Calculated properties

Q: What does PBEsol+DMFT give for a neutral Ba vacancy (site 2 of 2) in Ba3Ti2MnO9 (space group P-3m1) (30-atom cell)?
A: The largest paramagnetic-state d-shell local moment at long times is 2.625 μB and the largest instantaneous d-shell magnetic moment is 2.941 μB.

Task: estimate the HSE06 result for P_Se (next to 6 Pb) in Pb3SnS2Se2 (space group #25) (1/8 substitution) (remark: doubtful: it includes the strain energy of another functional's geometry).
Answer: substitutional energy 2.07 eV

Q: What does AM05 give for the (110) surface plane of CoPt2Pd2 (space group #139) (slab thickness = 5.7 Å)?
A: The density of states within about 0.2 eV of the Fermi energy is 1.512 states/eV per atom, the electron spin polarization in an energy window around E_F is -29.25 % and the maximum site-projected spin moment is 2.068 μB.

Task: estimate the PBEsol result for Cs2CaMgBi2 (space group #115).
Answer: mean atomic volume 40.4 Å3/atom